Computed values

When an O atom (in CH3O3S; bonded to S; accepting an H bond from O; one of 2 alike) of reacted MeSO3H (split into CH3O3S (on Al) and H (on O)) on a-Al2O3 functionalized with OH at 7.2 groups/nm² (adsorbed at a surface density of 0.90 × 10¹⁴ per cm²) is calculated with r²SCAN ΔSCF on r²SCAN+rVV10 geometries (remark: its lab check passed, but had no case like this; one small patch, and a learned potential made the glass; the surface is metastable, as it has a lower form; other products may be lower), the O 1s core-level binding energy (CLBE, from the surface's pre-adsorption vacuum level, aligned to one measured peak) is 537.40 eV, the EB(O 1s) − EB(substrate O 1s) is 1.37 eV, the O 1s initial-state shift vs. the substrate line is 0.82 eV and the final-state relaxation term in BE(O 1s) − BE(substrate O 1s) is 0.55 eV.

When an O atom (in C3H6O2; bonded to H and C) of reacted EtCOOH (turned into C4H9O2 (with CH3 from the slab, on Si)) on (101)-oriented α-cristobalite SiO2 with surface concentrations of 2.4 × 10¹⁴ OSi(CH3)3/cm² and 2.4 × 10¹⁴ OH/cm² (adsorbed at a surface density of 0.61 × 10¹⁴ per cm²) is calculated with HSE06 ΔSCF on r²SCAN+rVV10 geometries (remark: its lab check passed, but had no case like this; one of several forms of this termination; other products may be lower), the O 1s core-level binding energy (CLBE, from the surface's pre-adsorption vacuum level, aligned to one measured peak) is 537.62 eV and the EB(O 1s) − EB(substrate O 1s) is 0.39 eV.

When an O atom (bonded to 3 Ir of the surface) of reacted RuO4 (split into O3Ru (on Ir) and O (on Ir)) on bare Ir(111) surface (adsorbed at a surface density of 0.98 × 10¹⁴ per cm²) is calculated with RPBE ΔSCF on r²SCAN+rVV10 geometries (remark: its lab check passed, but had no case like this; other products may be lower), the binding energy Eb of the oxygen 1s level with respect to the Fermi energy after calibration to one experimental line is 530.30 eV.

When an O atom (bonded to C; 4.1 Å above the adsorbate-free surface's top heavy atom) of intact adsorbed Mo(CO)6 on clean (100) surface of silicon with p(2×2) ordering of buckled dimers (adsorbed at a surface density of 0.85 × 10¹⁴ per cm²) is calculated with PBEsol ΔSCF on r²SCAN+rVV10 geometries (remark: its lab check passed, but had no case like this; at best metastable, as a reacted form is lower; less sure, as electrons probably drifted into a level that the hole pulls down), the O 1s core-level binding energy (CLBE, from the surface's pre-adsorption vacuum level, aligned to one measured peak) is 538.83 eV.